Simulation summary

Task: estimate the GGA-PBEsol result for Au<sub>2</sub>InBi [P-6m2] (remark: doubtful).
Answer: energy of mixing ΔE<sub>mix</sub> (reference states: AuBi and AuIn, both in space group P63/mmc) 12.75 meV atom⁻¹